DFT results

decomposition of surface-bound N(CH3)2 to surface-bound CH3NCH2 and hydrogen adatom on Mo(111) by harmonic transition-state theory on optB88-vdW//rev-vdW-DF2 (remark: the same calculation in rev-vdW-DF2 missed its lab check on barriers) => log10 of the forward rate constant in s⁻¹ (200 °C) 6.5, log10 of the forward rate constant in s⁻¹ (300 °C) 7.6, log10 of the forward rate constant in s⁻¹ (400 °C) 8.3, log10 of the backward rate constant in s⁻¹ (300 °C, per site at unit coverages) 4.3
the reaction Ru(C2H5)Cp(CO)2* → Ru(CH3CH)Cp(CO)2* + H* on Ru(0001) precovered with 10.1 O per nm², 1.59 nm² cell by harmonic transition-state theory on rev-vdW-DF2 (remark: this method missed its lab check on clean surfaces' barriers; the barrier may be too high, as the path starts above the reactants' lowest state; may be too fast, as any rise to the separated fragments isn't counted) => log10 of the forward rate constant in s⁻¹ (200 °C) 1.6, log10 of the forward rate constant in s⁻¹ (300 °C) 3.4, log10 of the forward rate constant in s⁻¹ (400 °C) 4.7, log10 of the reaction probability per collision from the gas (300 °C, if the layer doesn't block it) -7.2